DFT results

DFT-HSE06 predicts that PbSSe5Sn4 in C2/m (remark: doubtful: it includes the strain energy of another functional's geometry) has an alloy formation enthalpy from the C2/m parent compounds Sn5Se5S and Pb5Se5S of -16.12 meV atom⁻¹.